{"compound": "CaMgTe2", "space_group": "P-4m2", "method": "r²SCAN", "remark": "doubtful: the cell and its end members may not have kept one structure", "enthalpy of mixing ΔH_mix from the F-43m end members MgTe and CaTe [meV atom⁻¹]": 29.31}